CsCl-type CoSi [#221] by LDA -> average DOS within approximately ±0.4 eV of the Fermi level 0.844 states/eV per atom, spin polarisation in the vicinity of the Fermi level -10.38 %, maximum site-projected spin moment 0.222 μ_B
palladium nickel aluminum phosphide (Pd$_4$NiAlP) [#123], neutral interstitial Ni (Ni$_{\mathrm{i}}$), 28-atom cell by r2SCAN -> largest displacement of a host atom 0.522 Å
Ca-La-Al compound Ca$_2$LaAl$_9$ [#166], Ba dopant on a La site (Ba$_{\mathrm{La}}$), 1 in 4 by r2SCAN -> energy of substitution 1.08 eV
spinel Sn$_3$N$_4$ by r2SCAN -> formation energy 0.08 eV atom⁻¹
barium molybdenum fluoride (BaMo$_2$F$_8$) [#71], (010) facet, 8.3 Å film by HSEsol (remark: not the ground state) -> maximum site-projected spin moment 1.921 μ_B
LaIr3Ni2 [P6/mmm], Pd substituting for Ni, 1 in 12 by r2SCAN -> a-axis lattice constant 5.280 Å, unit-cell edge length c 4.064 Å, mean dopant–neighbour distance over the 6 closest atoms 2.614 Å, relative variation of the volume per atom 0.912 %
Mg5Y [R32], (10-10) surface, 6.4 Å film by vdW-DF-C09 -> work function φ 3.00 eV
Ni$_{10}$Pd$_2$Pt$_2$CoMn [#139] by PBEsol -> formation energy -0.01 eV atom⁻¹
In2Ga2BAs5 [R3m], (11-20) surface, 8.0 Å film by HSE06 (remark: doubtful: it includes the strain energy of another functional's geometry) -> surface formation energy 0.35 J m⁻²
Ca2AlBiO6 [P21/c], (010) surface, 11.1 Å film by PBEsol -> calculated band gap 0.66 eV
HfZrSbAs [P-3m1] by vdW-DF3-opt1 (remark: doubtful: it includes the strain energy of another functional's geometry) -> formation energy -0.96 eV atom⁻¹
silver platinum fluoride (Ag$_2$PtF$_6$) [#148], Zn dopant on an Ag site (Zn$_{\mathrm{Ag}}$), 1 in 8 by SCAN+rVV10 -> net spin magnetization integrated over the cell 1 μ_B, maximum site-projected spin moment 0.210 μ_B
Mg2HfZrNi4 [Cmmm] by PET-OMat-S (machine-learned potential) -> MgZrNi$_2$–MgHfNi$_2$ mixing energy (P4/mmm endmembers as reference) -0.194 meV per atom
Ti-Ta compound Ti$_3$Ta [#44], (100) facet, 7.0 Å film by PET-OMAD-S (machine-learned potential) -> surface formation energy 2.09 J m⁻²
tantalum niobium tungsten silicide (Ta$_2$NbWSi$_8$) [#10], Hf dopant on a Ta site (Hf$_{\mathrm{Ta}}$) (site 2 of 2), 1 in 8 by HSE06 (remark: doubtful: it includes the strain energy of another functional's geometry) -> energy of substitution 0.65 eV
Ge$_3$C [#44] by PBEsol -> average DOS within approximately ±0.4 eV of the Fermi level 0.125 states/eV per atom, mixing energy relative to Ge and C in the P63/mmc structure 404.1 meV per atom
N$_2$S$_3$Cl$_2$, As dopant on a S site (As$_{\mathrm{S}}$) (site 3 of 3) in a sheet, 1 in 15 by r²SCAN+D4 (remark: doubtful) -> electron affinity (EA) 4.83 eV
Cu2 S1 Se1 Te1 Zr1 [C2/m, no. 12] by PBEsol -> arithmetic mean of the Voigt and Reuss shear moduli 19.74 GPa, Young's modulus E in the Hill approximation 51.67 GPa, VRH Poisson's ratio 0.309, v$_L$ (polycrystal) 3.523 km s⁻¹, transverse wave speed c$_T$ in a polycrystalline solid 1.852 km s⁻¹, elastic-constant Debye temperature T$_D$ 220.1 K
Sr-Au-Ga compound SrAu$_6$Ga$_4$ [#187], In dopant on a Ga site (In$_{\mathrm{Ga}}$) (9-fold site), 1 in 12 by r2SCAN -> energy of substitution 0.02 eV
AgBa$_2$O$_6$I [#148], Br dopant on an I site (Br$_{\mathrm{I}}$), 1 in 4 by HSE06 (remark: doubtful) -> calculated largest energy gap near the Fermi level 1.400 eV
gadolinium aluminum oxide (Gd$_3$AlO$_6$) [#36], neutral vacant Gd site (Va$_{\mathrm{Gd}}$) (site 2 of 2), 40-atom cell by r2SCAN -> calculated largest energy gap near the Fermi level 3.730 eV, calculated energy gap between occupied and unoccupied states 0.000 eV
L21 InAg$_2$Dy by rMS-RPBEl -> magnetic moment 1.20 μB/atom
TaNaOCl$_4$, atomically thin sheet by HSE06 -> calculated largest energy gap near the Fermi level 4.163 eV, calculated energy gap between occupied and unoccupied states 4.163 eV
cubic BaF$_2$ [#225], Lu dopant on a Ba site (Lu$_{\mathrm{Ba}}$), 1 in 8 by r²SCAN+D3(BJ) -> net spin magnetization integrated over the cell 1 μ_B, maximum site-projected spin moment 0.024 μ_B
InGaSb2 [I-42d], Zn substituting for In, 1 in 8 by PBEsol -> energy of substitution 0.31 eV
copper manganese zirconium sulfide (CuMnZrS$_4$) [#74], Te dopant on a S site (Te$_{\mathrm{S}}$) (next to 1 Cu, 1 Mn and 2 Zr), 1 in 16 by r2SCAN -> average DOS within approximately ±0.4 eV of the Fermi level 0.290 states/eV per atom, spin polarisation in the vicinity of the Fermi level 82.11 %, net spin magnetization integrated over the cell 16 μ_B, maximum site-projected spin moment 4.134 μ_B
hafnium nickel silicide (HfNiSi$_2$) [#129] by PET-OMat-S (machine-learned potential) (remark: without LO-TO splitting) -> highest optical phonon frequency at Γ 378 cm⁻¹
Y-Rh-Pd-Zn compound YRhPdZn [#216], (110) facet, 9.1 Å film by HSE06 (remark: doubtful: it includes the strain energy of another functional's geometry) -> surface formation energy 1.13 J m⁻²
Ir3Co4 [I4/mmm], (001) surface, 12.2 Å film by PET-OMat-S (machine-learned potential) -> surface formation energy 2.64 J m⁻²
Cu$_3$AsTe$_4$ [#31], Sb dopant on an As site (Sb$_{\mathrm{As}}$), 1 in 4 by PET-MAD-S 1.6 (machine-learned potential) -> energy of substitution -0.05 eV
wolframite-type TaScO$_4$ [#13], Cu dopant on a Sc site (Cu$_{\mathrm{Sc}}$), 1 in 4 by optB88-vdW -> net spin magnetization integrated over the cell 2 μ_B, maximum site-projected spin moment 0.865 μ_B
Mg-Ni compound Mg$_5$Ni [#189], neutral vacant Mg site (Va$_{\mathrm{Mg}}$) (next to 10 Mg and 2 Ni), 36-atom cell by r2SCAN -> average outward displacement of the defect's nearest neighbors -0.114 Å, largest displacement of a host atom 0.866 Å